Calculated properties

| compound | space group | method | result |
|---|---|---|---|
| Ni20Np3B6 | Fm-3m | DFT (r2SCAN) | ΔHf -0.29 eV atom⁻¹ |
| magnesium cyanamide | Pnnm | DFT (r2SCAN) | volume per atom 10.5 Å3/atom |
| potassium hexatitanate | C2/m | r²SCAN+rVV10 | volume per atom 13.5 Å3/atom |
| KCsAs2O6 | P21 | DD-r²SCANH with spin-orbit coupling | DD-r2SCANH minimum direct gap minus fundamental gap 0.00 eV |
| BaSiN2 | Cmce | r²SCAN+rVV10 | ΔHf -1.45 eV atom⁻¹ |
| PbHgF4 | P21/m | DFT (LDA) | magnetic moment 0.00 μB per atom |
| Ni2LuO4 | I41/a | DFT (r2SCAN) | maximum magnetic moment on an individual atom 0.48 Bohr magnetons; Js 0.16 T; magnitude of the spin polarisation of the Fermi-level density of states 100 %; min(E_non-FM) − EFM 1 meV per magnetic atom |
| VCrO3 | Pnma | r²SCAN+U | magnetic moment 1.00 μB per atom |
| Cu2YKP2 | P63/mmc | hybrid DFT (HSE06) | computed electronic band gap 0.00 eV |
| SiH2Te | P21/c | r²SCAN+D4 | magnetic moment 0.00 μB per atom |
| HfLi2I6 | P312 | r²SCAN+rVV10 | ΔHf -1.17 eV atom⁻¹ |
| cesium titanium bromide | Fm-3m | DFT-PBE | computed smallest direct gap 1.63 eV |
| ThCs2F6 | P-3 | hybrid DFT (HSE06) | computed electronic band gap 8.36 eV |
| GdCo2Be2 | I4/mmm | DFT (r2SCAN) | ΔHf 0.01 eV atom⁻¹ |
| ReCr4VAs2 | P-4m2 | DFT-PBE | density ρ 9.73 g cm⁻³; energy above the lowest-energy combination of other phases 150 meV/atom; cohesive energy 4.50 eV atom⁻¹; electronic DOS g(EF) 0.84 per eV per atom |
| Na2FeTeO6 | P-31c | r²SCAN+U | density ρ 4.59 g cm⁻³; energy above the lowest-energy combination of other phases 14 meV/atom |